[DFT (PBEsol)] monoclinic V3BaO8 in #12: formation energy per atom = -2.63 eV per atom
[DFT (PBEsol)] TiBi2FeO6 in R-3: formation energy per atom = -1.76 eV per atom
[DFT (PBEsol)] rhombohedral ordered Sn0.5Ge0.5S0.25Se0.25Te0.5 in #160: formation energy per atom = -0.25 eV per atom
[r2SCAN+D3(BJ)] SbAlCl6 in C2/m: formation energy per atom = -1.41 eV per atom
[TM] hexagonal ZrSeTe in #186 (remark: doubtful: it includes the strain energy of another functional's geometry): formation energy per atom = -1.16 eV per atom
[MS1] LiBGeS4 in C2 (remark: doubtful: it includes the strain energy of another functional's geometry): formation energy per atom = -0.54 eV per atom
[DFT (LDA)] rhombohedral CdMg3GeO6 in #160 (remark: doubtful: it includes the strain energy of another functional's geometry): formation energy per atom = -2.15 eV per atom
[hybrid DFT (HSE06)] trigonal ordered Ba0.5Sr0.5RhO3 in #156 (remark: doubtful: it includes the strain energy of another functional's geometry): formation energy per atom = -1.67 eV per atom
[DFT (PBEsol)] InScS2 in P2: formation energy per atom = -1.11 eV per atom
[DFT (r2SCAN)] tetragonal ZnSc2CSn in #123: formation energy per atom = -0.56 eV per atom
[DFT (PBEsol)] hexagonal PdZrGe in #187: formation energy per atom = -0.88 eV per atom
[r2SCAN+rVV10] tetragonal Cd3Mg2Ba in #123: formation energy per atom = -0.16 eV per atom